According to PBEsol at r2SCAN's lattice, B substituting for Mg next to an O vacancy in B1 MgO (charge +2, Cs symmetry) has an average B–O bond length over 3 bonds to the defect B of 1.414 Å.